{"compound": "substitutional Cu on the Al sublattice at the Σ9 (221)/[11̄0] STGB in CsCl-type NiAl", "system": "replacing Al at the most open boundary site, coverage of one solute atom per 0.74 nm²", "method": "r²SCAN", "remark": "not checked against measurements", "segregation energy relative to a substitutional site in bulk NiAl (negative = favorable segregation) [eV]": 0.22}